Simulation summary

| Crystal | Symmetry | Case | Method | Remark | Eb,p (classical, CC diagram, q = +2 before capture) [eV] | Eb (Marcus), hole capture, q = +2 [eV] |
|---|---|---|---|---|---|---|
| monoclinic HfO2 | P21/c | W on Hf's site next to interstitial H, net spin 0 μB at charge +3 and 1 μB at charge +2 | HSE06 hybrid DFT | the pair isn't bound at some charges; the host also self-traps holes; such barriers missed their lab check, and real ones can be far lower | 0.93 | 0.79 |